DFT results

crystal  symmetry  system  method  remark  result
Li4Cu2SbAsS8  Cm  (010) surface  DFT (r2SCAN)  -  specific surface energy 0.31 J m⁻²
rhombohedral Ni7Ga4Si3  No. 146  -  DFT (r2SCAN)  -  calculated energy gap 0.00 eV
L12-ordered AgAu3  -  -  DFT (r2SCAN)  -  elastic shear modulus 20 GPa; modulus of elasticity in tension 58 GPa
triclinic TcTe7S4O27F  No. 1  -  r2SCAN+rVV10  the magnetic order is undecided  magnetization M 0.10 Bohr magnetons per atom
hexagonal La5RuGe3  No. 193  -  DFT (r2SCAN)  -  ρ_calc 6.54 g/cc; energy relative to competing phases 152 meV/atom; atomisation energy per atom 4.85 eV/atom; DOS at E_F 0.57 per eV per atom
rhombohedral AuRhS2  No. 166  elements: metals  r2SCAN+rVV10  -  energy cost of the most favourable interchange of two atoms of different species 4.08 eV
tetragonal LiBaGa3N4  No. 84  -  r2SCAN+rVV10  -  ρ_calc 5.95 g/cc; energy relative to competing phases 23 meV/atom; atomisation energy per atom 4.28 eV/atom
monoclinic Pb3Bi24ThTe20Se5S3  No. 8  (001) face  DFT (r2SCAN)  -  non-dissociative H2O adsorption energy with the r2SCAN functional -0.71 eV
Tl2Ge4O9  P63/m  -  DFT (r2SCAN)  -  elastic shear modulus 22 GPa; modulus of elasticity in tension 60 GPa
Ba3CrNb32O56  Pm  -  DFT (r2SCAN)  -  ρ_calc 6.25 g/cc; energy relative to competing phases 14 meV/atom; atomisation energy per atom 6.79 eV/atom
monoclinic Ac2MgHfS6  No. 14  -  G0W0 with the Wannier-Mott model (from r2SCAN)  with the binding by the Wannier-Mott model  lowest direct exciton energy (G0W0+BSE) 3.50 eV
cubic Ni6PtO8  No. 225  -  r2SCAN+U  -  volume 9.9 Å^3/atom
tetragonal Be2Zn3Al5As5Te5  No. 81  -  DFT (r2SCAN)  -  ΔE_f -0.54 eV/atom
tetragonal Zr2NbVSi2  No. 115  (112) face  DFT (r2SCAN)  -  specific surface energy 2.32 J m⁻²
Sm3AlO6  R-3  (21-34) surface, atoms: as cut  r2SCAN+rVV10  4f levels left out  ionization energy (IE) calculated with a semilocal XC functional 5.06 eV; E_vac − E_CBM (semilocal DFT) 0.40 eV
tetragonal RuPt  No. 123  -  DFT (r2SCAN)  -  ΔE_f -0.03 eV/atom